We ran r2SCAN+rVV10 on one Xe atom in densified amorphous SiO2 (remark: not checked against measurements; the glass is a bond-switching model) and found that its incorporation energy at the lowest-energy site (relative to the isolated gas species, negative if bound, median of 5 supercells) is 0.69 eV and its dissolution energy at the most favorable site including zero-point energy (referenced to the free gas, negative for binding, median across 5 cells) is 0.71 eV. When one HCl molecule in Si<sub>36</sub>N<sub>22</sub>C<sub>28</sub>H<sub>54</sub> model of a-SiCN:H at 39 at% H is calculated with r2SCAN on r2SCAN+rVV10 geometries (remark: not checked against measurements; the glass is a bond-switching model; for the intact gas, which may also react with the glass), the incorporation energy at the lowest-energy site (relative to the isolated gas species, negative if bound, median of 5 supercells) is -0.23 eV. When one Kr atom in amorphous organosilicate dielectric (SiCOH) averaging 0.67 methyl groups per silicon atom (simulated as Si<sub>27</sub>C<sub>18</sub>O<sub>45</sub>H<sub>54</sub>) is calculated with PBE0-D3(BJ) on r2SCAN+rVV10 geometries (remark: not checked against measurements; the glass is a bond-switching model), the incorporation energy at the lowest-energy site (relative to the isolated gas species, negative if bound, median of 5 supercells) is -0.24 eV. We ran PBE0-D3(BJ) on r2SCAN+rVV10 geometries on one Cl2 molecule in Si<sub>46</sub>N<sub>32</sub>C<sub>26</sub>H<sub>28</sub> model of a-SiCN:H at 21 at% H (remark: not checked against measurements; the glass is a bond-switching model; for the intact gas, which may also react with the glass; in some cells the gas is partly an ion, which semilocal DFT favours) and found that its incorporation energy at the lowest-energy site (relative to the isolated gas species, negative if bound, median of 5 supercells) is -0.22 eV.